DFT results

formula	case	method	remark	quadrupole coupling C_Q of ¹⁷O [MHz]	field-gradient asymmetry η
a-InGaZnO4 (cooling rate 3 K/ps)	O atom (neighbours Zn at 1.95 Å (which has 4 O), In at 2.07 Å (5 O), In at 2.08 Å (4 O); 2.57 Å from the defect) at an O vacancy holding two H (charge 0; as two H on metals; the missing O was bonded to 2 In, 1 Ga and 1 Zn; nearest metals Ga at 1.7 Å, Zn at 2.0 Å, In at 2.2 Å, In at 2.6 Å and Zn at 3.3 Å)	r2SCAN meta-GGA	such values missed their lab check; a learned potential made the glass	6.19	0.55